[HSE06 ΔSCF on r2SCAN+rVV10 geometries] 2×1-reconstructed Si(100) slab with both atoms of every dimer singly H-terminated, surface Si atom (bonded to H and 3 Si; level with the surface's top heavy atom; one of 8 alike): core-level Si 2p3/2 binding energy (from the vacuum level, calibrated to one measured line) = 104.18 eV, core-level Si 2p3/2 binding-energy shift (relative to the substrate's own line) = 0.27 eV